Simulation summary

When Fe₆CN₂ (No. 12) is calculated with r2SCAN, the closest Fe–N contact distance is 1.94 angstrom and the closest Fe–C contact distance is 1.97 angstrom. When Sc₂Se₂S (No. 12) is calculated with r2SCAN, the closest Sc–S contact distance is 2.47 angstrom and the closest Sc–Se contact distance is 2.63 angstrom. When MnFe5Al4 (Pmm2) is calculated with r2SCAN, the closest Mn–Al contact distance is 2.59 angstrom, the closest Fe–Al contact distance is 2.60 angstrom and the nearest-neighbour Fe–Fe distance is 2.61 angstrom. When C₂₂H₁₈CdN₈O₈ (No. 2) is calculated with r2SCAN+rVV10, the closest N–H contact distance is 1.03 angstrom, the closest C–H contact distance is 1.08 angstrom, the closest C–O contact distance is 1.23 angstrom, the closest O–N contact distance is 1.24 angstrom, the closest C–N contact distance is 1.34 angstrom and the nearest-neighbour C–C distance is 1.38 angstrom. When ZnMo₂O₄ (No. 1) is calculated with r2SCAN+U, the closest Zn–O contact distance is 1.86 angstrom and the closest Mo–O contact distance is 2.09 angstrom. When PbMgSi₂O₆ (No. 15) is calculated with r2SCAN, the closest Si–O contact distance is 1.60 angstrom, the closest Mg–O contact distance is 2.08 angstrom and the closest Pb–O contact distance is 2.42 angstrom. We ran r2SCAN+U+rVV10 on Li₄MnBr₆F (No. 216) and found that its closest Li–F contact distance is 1.88 angstrom, its closest Li–Br contact distance is 2.52 angstrom and its closest Mn–Br contact distance is 2.58 angstrom. When CaPtBi (No. 216) is calculated with r2SCAN+rVV10, the closest Ca–Pt contact distance is 2.91 angstrom and the closest Pt–Bi contact distance is 2.91 angstrom.